Task: estimate the rev-vdW-DF2 on r2SCAN+rVV10 geometries result for the reaction Si-O + H2 → Si-H + H-O of one molecule with one Si-O bond in amorphous SiO2 of low density (at the bond with the lowest transition state found) (remark: barely checked against measurements; the glass is a bond-switching model; probably about 0.2 eV too low, to judge by coupled cluster on molecules).
Answer: barrier height from the molecule's lowest-energy configuration adjacent to the bond 2.06 eV

Q: What does r2SCAN+rVV10 give for the etch step (*Ge)2GeBr2 + HCl(g) → (*Ge)GeBr2Cl + *GeH (HCl breaking the Ge-Ge back bond; once the site has reacted with 1 Br2) on (2×1) Ge(100) with one bromine atom chemisorbed on each atom of the surface dimers (simulation cell of 1.28 nm²) (remark: this method missed its lab check on barriers; includes the strain of a crowded layer; one ligand starts as a bridge to another atom; other bonds change too)?
A: The activation barrier from an intermediate is 1.26 eV, the saddle-point energy relative to the separated-reactant asymptote is 0.97 eV, the reverse barrier height is 1.25 eV and the overall energy barrier (largest rise from any state to a later one) is 1.26 eV.